Computed values

crystal & symmetry & system & method & remark & maximum zone-center phonon frequency (no LO-TO splitting) [cm⁻¹] \\
\hline
rhombohedral Al5P3As2 & #160 & - & PET-OMat-S (machine-learned potential) & without LO-TO splitting & 455 \\
hcp aluminum & #194 & [1-100], [11-20] shear strain component = +1.5% & EAM (force field) & without LO-TO splitting & 290 \\
rock salt lanthanum phosphide & #225 & +1.5% (001) biaxial strain & PET-OMAD-S (machine-learned potential) & without LO-TO splitting & 168 \\
Hg2SeTe & R3m & at 1.5 GPa & PBE+D3 & without LO-TO splitting & 170 \\
Hf3MoSi4 & Pm & - & MACE-MPA-0 (machine-learned potential) & without LO-TO splitting & 367 \\
rhombohedral lithium scandium tetrafluoride (LiScF4) & #166 & - & DFT (PBE) & without LO-TO splitting & 490 \\
HfTiSO & P3m1 & on the lattice of HfZrSO & SevenNet-0 (machine-learned potential) & without LO-TO splitting & 384 \\
monoclinic CSi2N4 & #11 & [010] axis strained uniaxially by +2% & DFT (PBEsol) & without LO-TO splitting & 1198 \\